First-principles data

orthorhombic Tl2Ba2CuO6 (Cmce) | GGA-PBE | longest Tl bond length in the first coordination shell 2.082 Å